First-principles data

Crystal, System, Method, Remark, Initial-state O 1s binding-energy shift (relative to its element's mean in the defect-free film) [eV], Initial-state O 1s binding-energy shift (relative to the same atom without the defect) [eV]
a-InGaZnO4 cooled at a rate of 3 × 10¹² K/s, "O atom (neighbours Ga at 1.80 Å (which has 4 O), Zn at 1.91 Å (4 O), In at 2.21 Å (5 O); 3.5 Å from the defect) at an O vacancy holding one H (charge -1; as H on metal; the missing O was bonded to 2 In and 1 Ga; nearest metals Ga at 1.5 Å, In at 1.8 Å, In at 2.3 Å, Zn at 3.1 Å and Zn at 3.2 Å)", r2SCAN, "not checked against measurements; a learned potential made the glass; it may ionize in a larger cell; metals trap two of the electrons, and in HSE06 such forms are almost never as stable as charge +1; without the cell's charged background, about 0.2 eV higher per unit of positive charge; with the core hole its sign may differ", -0.19, -0.56
amorphous In-Ga-Zn oxide (In:Ga:Zn = 1:1:2), "O atom (bonded to 4 In; 2.95 Å from the defect) at an O vacancy holding one H (charge -1; as H on metal; the missing O was bonded to 2 In and 2 Zn; nearest metals In at 1.7 Å, Zn at 1.9 Å, Zn at 2.0 Å, Zn at 2.6 Å and Zn at 3.3 Å)", r2SCAN, "not checked against measurements; a learned potential made the glass; it may ionize in a larger cell; metals trap two of the electrons, and in HSE06 such forms are almost never as stable as charge +1; includes a lasting rearrangement of the glass; without the cell's charged background, about 0.2 eV higher per unit of positive charge; with the core hole its sign may differ", 0.02, -0.11
"amorphous multicomponent oxide with In, Ga and Zn cations in a mole ratio of 5:1:3", "O atom (bonded to 1 In and 3 Zn; 3.79 Å from the defect) at interstitial H (charge -1; as a hydroxyl; nearest metals Zn at 2.4 Å, In at 2.6 Å, Zn at 2.6 Å, In at 2.7 Å and Zn at 2.9 Å)", r2SCAN, "not checked against measurements; a learned potential made the glass; it may ionize in a larger cell; metals trap two of the electrons, and in HSE06 such forms are almost never as stable as charge +1; includes a lasting rearrangement of the glass; without the cell's charged background, about 0.2 eV higher per unit of positive charge; with the core hole its sign may differ", -0.70, -0.67
"amorphous multicomponent oxide with In, Ga and Zn cations in a mole ratio of 4:2:3", "O atom (bonded to 1 In and 2 Zn; 3.48 Å from the defect) at an O vacancy (charge 0; the missing O was bonded to 3 In; nearest metals In at 1.6 Å, In at 2.0 Å, In at 2.2 Å, Ga at 3.0 Å and Zn at 3.2 Å)", r2SCAN, not checked against measurements; a learned potential made the glass; with the core hole its sign may differ, -0.39, -0.20
"amorphous multicomponent oxide with In, Ga and Zn cations in a mole ratio of 2:1:1", "O atom (bonded to 2 In and 1 Ga; 3.42 Å from the defect) at an O vacancy (charge 0; the missing O was bonded to 3 In and 1 Zn; nearest metals Zn at 1.7 Å, In at 1.8 Å, In at 2.2 Å, In at 2.6 Å and Zn at 3.5 Å)", r2SCAN, not checked against measurements; a learned potential made the glass; with the core hole its sign may differ, -0.18, -0.14
amorphous In-Ga-Zn oxide (In:Ga:Zn = 4:1:1), "O atom (bonded to 2 In and 1 Zn; 3.97 Å from the defect) at interstitial H (charge -1; as H on metal; nearest metals In at 1.8 Å, Zn at 2.1 Å, In at 2.6 Å, Zn at 2.8 Å and In at 3.0 Å)", r2SCAN, "not checked against measurements; a learned potential made the glass; usually not the lowest form at this charge; without the cell's charged background, about 0.2 eV higher per unit of positive charge; with the core hole its sign may differ", 0.05, 0.02